Simulation summary

With DFT-PBE, we obtain for a neutral Si-on-C antisite (site 3 of 4) in C2Si (P3m1) (under -1.2% of biaxial strain in the (0001) plane ({111} on the underlying cubic axes), 24-atom cell, Si-rich) an energy of formation of 6.51 eV. Calculations on the neutral point defect Al$_{\mathrm{i}}$ in dhcp aluminum (P6$_3$/mmc, #194) (supercell size: 36 atoms, reference: pure elements) with LAK (remark: doubtful: it includes the strain energy of another functional's geometry) yield an energy of formation of 3.94 eV. Calculations on a neutral Al-on-Ga antisite in Li2GaAlGe2 (R3m) (24-atom cell, from the pure elements) with DFT-r2SCAN (remark: doubtful: it includes the strain energy of another functional's geometry) yield an energy of formation of -0.10 eV. Calculations on the neutral point defect V$_{\mathrm{In}}$ (site 1 of 4) in ordered InSe$_{0.75}$S$_{0.25}$ (P3m1, #156) (supercell size: 32 atoms, reference: pure elements) with PBE+D3 (remark: doubtful: it includes the strain energy of another functional's geometry) yield an energy of formation of 2.79 eV. Calculations on the neutral point defect Sc$_{\mathrm{Al}}$ in ScZnAlO$_4$ (Imma, #74) (supercell size: 28 atoms, reference: pure elements) with PET-OMat-S (machine-learned potential) yield an energy of formation of -1.05 eV. Calculations on the neutral point defect Ga$_{\mathrm{i}}$ in Ga$_2$S$_2$Te (I4$_1$md, #109) (supercell size: 30 atoms, reference: pure elements) with DFT-PBE (remark: doubtful: it includes the strain energy of another functional's geometry) yield an energy of formation of 2.08 eV. Calculations on the neutral point defect V$_{\mathrm{N}}$ (site 1 of 2) in TaNbN (P31m, #157) (supercell size: 27 atoms, reference: pure elements) with DFT-PBE yield an energy of formation of 3.23 eV. With PET-OMat-S (machine-learned potential), we obtain for the neutral point defect Ga$_{\mathrm{In}}$ in ordered In$_{0.5}$GaAl$_{0.5}$O$_3$ (R3, #146) (supercell size: 40 atoms, reference: pure elements) an energy of formation of -0.60 eV.